At the DFT-r2SCAN level, MgSn4 (I4/mmm) shows a N(EF) with SOC of 0.21 per eV per atom. At the DFT-r2SCAN level, HfFeSb (P-62m) shows a N(EF) with SOC of 0.43 per eV per atom. At the DFT-r2SCAN level, Ba2Pt3Si5 (Ibam, No. 72) shows a N(EF) with SOC of 0.29 per eV per atom. According to DFT-r2SCAN, Sr4Ir2Zn3 (C2/m, No. 12) has a N(EF) with SOC of 0.52 per eV per atom. At the r²SCAN+rVV10 level, SrPd2Bi2 (P4/nmm, No. 129) shows a N(EF) with SOC of 0.48 per eV per atom. According to r²SCAN+rVV10, Y4SnTe4 (C2/m, No. 12) has a N(EF) with SOC of 0.08 per eV per atom. According to r²SCAN+rVV10, Y8AsP3Te4 (R-3m, No. 166) has a N(EF) with SOC of 0.39 per eV per atom. At the DFT-r2SCAN level, SrPtGe2Si (I4mm, No. 107) shows a N(EF) with SOC of 0.30 per eV per atom. According to r²SCAN+rVV10, ZrTiBi4 (I422, No. 97) has a N(EF) with SOC of 0.49 per eV per atom. At the DFT-r2SCAN level, AgPtSbO6 (P-31c, No. 163) shows a N(EF) with SOC of 0.34 per eV per atom. At the DFT-r2SCAN level, Li3NpGe2Se6 (C2/m, No. 12) shows a N(EF) with SOC of 0.31 per eV per atom. According to DFT-r2SCAN, Y2FeSn4 (Amm2, No. 38) has a N(EF) with SOC of 0.43 per eV per atom. According to DFT-r2SCAN, La2Ir4BiSb3 (P-4m2, No. 115) has a N(EF) with SOC of 0.60 per eV per atom. According to DFT-r2SCAN, HfCo3Ga2 (Cmmm, No. 65) has a N(EF) with SOC of 0.31 per eV per atom. According to DFT-r2SCAN, Ta6Nb5 (C2/m, No. 12) has a N(EF) with SOC of 1.28 per eV per atom and a cohesive energy with SOC of 6.99 eV/atom. According to r²SCAN+rVV10, Rb4PaNp3Te8 (R-3m) has a N(EF) with SOC of 0.38 per eV per atom. At the DFT-r2SCAN level, TiPt9In2 (P4/mmm, No. 123) shows a N(EF) with SOC of 0.54 per eV per atom. At the DFT-r2SCAN level, ScHf2Mn9 (P1, No. 1) shows a N(EF) with SOC of 0.70 per eV per atom and a cohesive energy with SOC of 3.84 eV/atom. According to DFT-r2SCAN, Hf2CrMn3 (R-3m, No. 166) has a N(EF) with SOC of 0.57 per eV per atom and a cohesive energy with SOC of 4.35 eV/atom. According to DFT-r2SCAN, Ni4AuZn5 (P4/mmm, No. 123) has a N(EF) with SOC of 0.32 per eV per atom. At the DFT-r2SCAN level, Ru2TaIn (P4/mmm) shows a N(EF) with SOC of 0.09 per eV per atom. According to DFT-r2SCAN, CaAu2Ga5 (Immm, No. 71) has a N(EF) with SOC of 0.32 per eV per atom. According to DFT-r2SCAN, Mg4Pd3Pt2 (P-3m1, No. 164) has a N(EF) with SOC of 0.30 per eV per atom. According to DFT-r2SCAN, URuAsO (P4/nmm) has a N(EF) with SOC of 0.43 per eV per atom. At the DFT-r2SCAN level, Sc6Ir5Ge (Immm) shows a N(EF) with SOC of 0.29 per eV per atom. At the DFT-r2SCAN level, NiRh2Pt (I-4m2, No. 119) shows a N(EF) with SOC of 1.24 per eV per atom and a cohesive energy with SOC of 5.10 eV/atom. At the r²SCAN+rVV10 level, Sr2PdPtBi4 (Amm2) shows a N(EF) with SOC of 0.36 per eV per atom. At the DFT-r2SCAN level, NpFeC2 (Amm2, No. 38) shows a N(EF) with SOC of 0.59 per eV per atom. At the DFT-r2SCAN level, Ba2MgAg3Sn4 (P-4m2, No. 115) shows a N(EF) with SOC of 0.41 per eV per atom. According to DFT-r2SCAN, Ba2Y3Sn4 (P2_1/c, No. 14) has a N(EF) with SOC of 0.23 per eV per atom. According to DFT-r2SCAN, La2Os2Ge2C (C2/m, No. 12) has a N(EF) with SOC of 0.46 per eV per atom. At the DFT-r2SCAN level, Ca2Au2Ga (Immm) shows a N(EF) with SOC of 0.51 per eV per atom.